Calculated properties

The reaction Ru(EtCp)* + H2 → RuH* + EtCpH on amorphous Si3N4 with 4.3 NH2 and 4.3 NH per nm², carrying the product of N-H* + Ru(EtCp)(NC4H4) → N-Ru(EtCp)* + pyrrole (1.16 nm² cell) was studied in r²SCAN+rVV10 (remark: its edge-sharing tetrahedra may be unusually reactive; one patch of a glass that a learned potential made; the precursor's own reaction is doubtful; the slab has a lower form), where its d(Ru–H) of the new bond in the product equals 1.55 Å. The reaction Ru(EtCp)* + H2 → RuH* + EtCpH on amorphous WO3 with 4.1 OH per nm² (a model of tungsten's native oxide), carrying the product of O-H* + Ru(EtCp)(NC4H4) → O-Ru(EtCp)* + pyrrole (1.46 nm² cell) was studied in r²SCAN+rVV10 (remark: a structure isn't fully relaxed; one patch of a glass that a learned potential made; the reference surface relaxed to a lower form), where its d(Ru–H) of the new bond in the product equals 1.55 Å. Within r²SCAN+rVV10, the reaction Ru(CO)3(tmm·H)* + H2 → RuH(CO)3* + tmm·H2 on Si(100)-(2×1), with one H on each dimer atom, carrying the product of Si-H* + Ru(tmm)(CO)3 → Si-Ru(CO)3(tmm·H)* (1.18 nm² cell) (remark: the precursor's own reaction is doubtful) is found to have a d(Ru–H) of the new bond in the product of 1.66 Å.